[r²SCAN+rVV10] Bi2ZrO5 (P-4): density = 8.14 g/cm³, energy relative to competing phases = 39 meV/atom, atomisation energy per atom = 5.39 eV/atom
[r²SCAN+DMFT at 600 K with a fixed double counting, paramagnetic] Sr3Lu2Fe2Nb2As2N6S (I4/mmm), double counting: fixed, bands: r2scan, kelvin: 600: paramagnetic DMFT band gap = 0.0 eV
[r2SCAN meta-GGA] YVCo3 (P-3m1): mean atomic volume = 16 Å³ per atom
[r2SCAN meta-GGA] Cu3GaO6 (P-3m1): mean atomic volume = 10 Å³ per atom
[r²SCAN+rVV10] Pd2Au2MoTe5 (P1): ΔEf = -0.2 eV/atom
[r²SCAN+rVV10] Sc3Se3S (Pm-3m): mean atomic volume = 21 Å³ per atom
[r2SCAN meta-GGA] NbSiO4 (Pnma): mean atomic volume = 12 Å³ per atom
[r2SCAN meta-GGA] CrHf3N5 (Cm): density = 10.57 g/cm³, energy relative to competing phases = 31 meV/atom, atomisation energy per atom = 6.79 eV/atom
[BEEF-vdW] Mn4PdPt3 (I4/mmm): density = 12.51 g/cm³, energy relative to competing phases = -4 meV/atom, Fermi-level density of states = 0.13 per eV per atom
[r2SCAN meta-GGA] Rh3F4 (Cmmm): density = 6.86 g/cm³, energy relative to competing phases = 322 meV/atom, atomisation energy per atom = 3.89 eV/atom, Fermi-level density of states = 0.54 per eV per atom
[r2SCAN meta-GGA] Mn3CrTe6 (P-31c): density = 6.19 g/cm³, energy relative to competing phases = 27 meV/atom, atomisation energy per atom = 3.14 eV/atom, Fermi-level density of states = 0.38 per eV per atom
[r²SCAN+U] CoTeO4 (I41md): bulk modulus B0 = 172 GPa
[HSE06 hybrid DFT] Li4Mg4Zn4Ta7VN20 (P1): density = 6.47 g/cm³, energy relative to competing phases = 57 meV/atom
[r²SCAN+U+rVV10] AuCr2SbO4 (P3): ΔEf = -1.7 eV/atom
[r²SCAN+U+rVV10] MoOCl3 (P-421m): density = 3.25 g/cm³, energy relative to competing phases = -19 meV/atom; vs experiment: MoOCl3 (monoclinic, P21/c): density 3.151 g/cm³ (single crystal, X-ray density, X-ray diffraction)
[r2SCAN meta-GGA] SrCaAu2As2 (Pmma): net magnetization = 0.0 μB per atom
[r²SCAN+U] Al3CrO6 (R32), (0001) surface: γ_surf = 1.7 J/m2
[r²SCAN+rVV10] AlO(NO3) (Pmn21), no spin: ΔEf = -1.5 eV/atom
[r2SCAN meta-GGA] Hf2TeSe(20-21) (P-6m2): γ_surf = 1.1 J/m2
[r²SCAN+rVV10] Bi4Se5 (C2/m): density = 7.65 g/cm³, energy relative to competing phases = 7 meV/atom, atomisation energy per atom = 3.03 eV/atom, Fermi-level density of states = 0.02 per eV per atom
[r²SCAN+U] MnScThO5 (P-1): density = 6.96 g/cm³
[r²SCAN+U] NiAu2ZrO4 (C2/m): net magnetization = 0.0 μB per atom
[r2SCAN meta-GGA] TlAgS2 (I-4m2): density = 6.50 g/cm³, energy relative to competing phases = 59 meV/atom, atomisation energy per atom = 2.89 eV/atom
[HSE06 hybrid DFT] SrTcO3 (C2/m): computed minimum direct band gap = 1.58 eV